DFT results

When Al substitution for Cu at the (112)[1-10] symmetric tilt GB in CuAl<sub>2</sub> (θ phase) (most stable site, one antisite atom per 0.83 nm²) is calculated with DFT (r2SCAN), the nearest-neighbor Al-Cu distance from the antisite atom is 2.41 Å, the shortest Al-Al bond length at the antisite atom is 2.56 Å and the atomic volume of the Al antisite from Voronoi tessellation is 15.1 Å³.